| crystal | case | theory | remark | mean strontium–ligand distance [Å] | smallest nearest-neighbor distance around Sr [Å] | effective CN of Sr atoms | max. Sr displacement from ideal site [Å] | mean zirconium–ligand distance [Å] | smallest nearest-neighbor distance around Zr [Å] |
|---|---|---|---|---|---|---|---|---|---|
| perovskite-type SrZrO₃ with 1 Zr and 1 vacancy, both on the Sr sublattice, per 8 formula units | most stable configuration found, fully relaxed cell, orthorhombic Pmm2 | r²SCAN+rVV10 | not checked against measurements | 2.645 | 2.387 | 7.9 | 0.20 | 2.101 | 2.006 |